First-principles data

Calculations on fergusonite LaNbO4 [C2/c] with DFT-r2SCAN yield a modulus of rigidity of 39 GPa and a Young's modulus of elasticity of 104 GPa.